First-principles data

rev-vdW-DF2 gives the Pt(acac)2* + O* → Pt(acac)* + CH<sub>3</sub>C(O)<sub>2</sub>CHC(CH<sub>3</sub>)O* step on platinum (111) (acac: acetylacetonate) (remark: the saddle is only one stage's, and another may be higher; DFT didn't follow the whole path) a Pt–O distance in the transition state, breaking bond of 1.99 Å, a d(C–O) at the transition state for the incipient bond of 1.81 Å, a magnitude of the TS imaginary frequency with the slab atoms held fixed of 242 1/cm, a net atomic Bader charges summed over the adsorbate in the transition state of -0.43 e and a ΔZPE‡ (forward) of -0.06 eV.